Calculated properties

Within HSE06 ΔSCF, a Hf atom (bonded to 6 O at 2.02 to 2.39 Å and 1 N at 2.10 Å; bonded to the added N; 1.3 Å into the monoclinic HfO2 from the interface) at an O vacancy with added N (charge -1; 0.3 Å into the monoclinic HfO2 from the interface) in a stack of monoclinic HfO2(001)/amorphous SiO2 stack (remark: atoms' shifts narrowly missed their lab check; one small model of the interface; the frozen core made Hf's shifts 21% too large in test molecules) is found to have a Hf 4f chemical shift relative to the same atom in the absence of the defect of -0.91 eV.